DFT results

| Crystal | Space group | Theory | Result |
|---|---|---|---|
| Be5Al6Si5As16 | P-4, #81 | HSE | calculated bandgap 1.2 eV |
| Co4Ge3As | P-1 | r²SCAN | formation energy per atom -0.1 eV per atom |
| SiAs2O7 | P21 | r²SCAN | density 3.93 g/cm^3; decomposition energy (negative if stable) 53 meV per atom; E_coh per atom 4.73 eV per atom |
| Pd3Cu2 | R-3m, #166 | r²SCAN | volume 14 Å³ per atom |